With HSE06 hybrid DFT, we obtain for tetragonal ordered Cd0.5Hg0.5Se in P4/nmm (2 + 2 superlattice) a density of states within about 0.4 eV of the Fermi level of 0.277 states/eV per atom.

Calculations on tetragonal ordered Mg0.5Zn0.5PbBi2 in P4/mmm (2 + 2 superlattice) with DFT (PBEsol) yield a density of states within about 0.4 eV of the Fermi level of 0.521 states/eV per atom.